Simulation summary

Within PBEsol, Mo₅Ge₃ [I4/mcm, No. 140] (+0.75% uniaxial strain along [001]) is found to have a near-Fermi-level density of states (DOS, window half-width ≈ 0.4 eV) of 0.686 states/eV per atom, an energy relative to the unstrained structure of 0.804 meV per atom and a uniaxial stress (tension positive) of 2.228 GPa.

Within LDA, ordered Zr₀.₅Ti₀.₅Te₃ [P1̄, No. 2] is found to have a near-Fermi-level density of states (DOS, window half-width ≈ 0.4 eV) of 0.371 states/eV per atom.

MnCo₃Ga₂ [P3̄m1, No. 164] was studied in OFR2, where its near-Fermi-level density of states (DOS, window half-width ≈ 0.4 eV) equals 0.636 states/eV per atom, its spin polarization near EF equals 31.27 % and its largest single-site spin moment (m_max) equals 2.989 μ_B.

Mg4Sc6HfZr [I4/mmm] (+2% biaxial strain in the (001) plane) was studied in LDA, where its near-Fermi-level density of states (DOS, window half-width ≈ 0.4 eV) equals 1.207 states/eV per atom.